Relaxed structures from a DFT study of the reaction SiH3Cl* → SiH2Cl* + H* on Si-terminated Mo3Si(110) precovered with 5.9 I per nm²

They can include metastable forms and reference structures, such as a clean host or a free molecule. Learned potentials proposed many of the starting structures, and made any amorphous part.

A slab (I8Mo48Si24), relaxed in rev-vdW-DF2 with the first 32 atoms held:
80
Lattice="11.9807 0 0 -3.9936 11.2955 0 0 0 22.5" pbc="T T F"
Si 5.99 0 6
Si 9.984 1.412 6
Si 1.997 2.824 6
Si 5.99 4.236 6
Si -1.997 5.648 6
Si 1.997 7.06 6
Si 5.99 8.472 6
Si -1.997 9.884 6
Mo 0.499 0.706 6.865
Mo 3.494 0.706 6.865
Mo -0.499 3.53 6.865
Mo 8.486 3.53 6.865
Mo 4.493 6.354 6.865
Mo 7.488 6.354 6.865
Mo 0.499 9.178 6.865
Mo 3.494 9.178 6.865
Mo 7.987 0.706 7.729
Mo 5.99 2.118 7.729
Mo 3.994 3.53 7.729
Mo 1.997 4.942 7.729
Mo 0 6.354 7.729
Mo -1.997 7.766 7.729
Mo 7.987 9.178 7.729
Mo 5.99 10.589 7.729
Mo 1.498 2.118 8.594
Mo 10.483 2.118 8.594
Mo 6.489 4.942 8.594
Mo 9.485 4.942 8.594
Mo 2.496 7.766 8.594
Mo 5.491 7.766 8.594
Mo -1.498 10.589 8.594
Mo 1.498 10.589 8.594
Si 3.99 1.396 9.441
Si 7.996 2.818 9.432
Si -0.009 4.242 9.432
Si 3.998 5.664 9.442
Si -0.001 8.471 9.427
Si 3.995 9.885 9.426
Si 7.998 7.074 9.458
Si 7.977 11.281 9.46
Mo 9.429 0.62 10.332
Mo 6.562 0.785 10.318
Mo 5.446 3.446 10.298
Mo 2.541 3.613 10.297
Mo 1.426 6.273 10.317
Mo -1.442 6.439 10.332
Mo -2.542 9.128 10.351
Mo 6.536 9.226 10.351
Mo 0.005 2.117 11.104
Mo 7.984 4.943 11.103
Mo 4.006 7.766 11.145
Mo 1.997 9.178 11.085
Mo -0.012 10.589 11.145
Mo 1.99 0.708 11.153
Mo 9.985 3.53 11.15
Mo 5.998 6.353 11.154
Mo 4.425 2.067 12.042
Mo 3.562 4.991 12.044
Mo 7.604 2.283 12.116
Mo 0.385 4.779 12.117
Mo 8.398 7.683 12.127
Mo -0.378 7.958 12.078
Mo 4.373 10.398 12.08
Mo 7.578 10.672 12.126
Si 5.959 0.058 12.671
Si 9.94 1.391 12.69
Si 2.04 2.856 12.713
Si 5.948 4.206 12.711
Si -1.952 5.669 12.69
Si 2.028 7.003 12.671
Si 6.004 8.473 12.87
Si -2.011 9.88 12.87
I 0.67 7.802 14.749
I 3.317 10.548 14.748
I 11.075 0.388 14.812
I 8.891 6.667 14.812
I 7.193 3.16 14.852
I 0.788 3.897 14.855
I 5.428 7.67 15.298
I -1.438 10.68 15.3
